Computed values

We ran PET-MAD-S 1.6 (machine-learned potential) on InGa2AlSb4 [R3m] (+3% biaxial strain in the (0001) plane) and found that its average volume per atom is 32 A^3/atom.

When rhombohedral Bi2 Ge1 Sn1 Te5 [No. 160] (applied [1-100]–[0001] shear of +3%) is calculated with r2SCAN meta-GGA, the calculated direct gap E$_g$,dir is 0.394 eV.

When hcp gold [No. 194] is calculated with r2SCAN meta-GGA, the elastic stiffness coefficient c$_{33}$ is 194.0 GPa, the elastic stiffness coefficient c$_{44}$ is 19.65 GPa, the Voigt-Reuss-Hill Poisson ratio ν$_{VRH}$ is 0.426, the polycrystalline P-wave velocity is 3.136 km s⁻¹, the polycrystalline transverse sound velocity is 1.124 km s⁻¹ and the Debye temperature Θ$_D$ from the average sound velocity is 146.0 K. Experimentally, Au (Fm-3m) has a longitudinal speed of sound of 3240 m/s, or 3.24 km/s (293 K, hard drawn), a transverse speed of sound of 1200 m/s, or 1.2 km/s (293 K, hard-drawn) and a Debye temperature of 165 K (low-temperature value). Experimentally, Au (fcc, Fm-3m) has a Poisson's ratio of 0.42.

We ran DFT-LDA on orthorhombic Ag1 Ni1 P1 [No. 62] and found that its formation energy per atom is -0.2 eV atom⁻¹.

We ran DFT (PBEsol) on orthorhombic As3 In4 Sb1 [No. 38] (-3% isotropic strain within the (001) plane) and found that its calculated band gap is 0.0 eV.

We ran rev-vdW-DF2 on rhombohedral Ni1 Pt3 Se4 [No. 160] and found that its density of states within about 0.2 eV of the Fermi energy is 0.558 states/eV per atom.

When W2Mo2S7Se [Pm] (-2% uniaxial strain along [010]) is calculated with WC (remark: doubtful), the average electron effective mass is 0.59 m_e.

We ran GFN1-xTB (tight binding) on hexagonal Ge1 Si1 [No. 187] (-0.8% isotropic strain within the (0001) plane) and found that its strain energy per atom is 1.541 meV/atom and its average of the two in-plane principal stresses (tension taken as positive) is -1.345 GPa.

When Hf2ZrS6 [R-3] (+2.25% biaxial strain in the (0001) plane) is calculated with PET-OMat-S+D3(BJ) (machine-learned potential), the strain energy per atom is 10.82 meV/atom and the average of the two in-plane principal stresses (tension taken as positive) is 3.467 GPa.

We ran DFT (PBE) on trigonal silver antimony selenide (AgSbSe$_2$) [No. 156] and found that its calculated band gap is 0.4 eV. In experiments on AgSbSe2 (Fm-3m), the band gap is 0.58 eV (298 K).

When rhombohedral B6 Pt1 Rh5 [No. 155] ((0001) biaxial strain, ε$_∥$ = +1%, ε$_⊥$ = 0) is calculated with MACE-MPA-0 (machine-learned potential), the strain energy per atom is 4.479 meV/atom and the average of the two in-plane principal stresses (tension taken as positive) is 6.707 GPa.

We ran PET-OMAD-S (machine-learned potential) on tetragonal Ba2 O6 Sn1 Zr1 [No. 123] (P = 10 GPa) and found that its average volume per atom is 14 A^3/atom.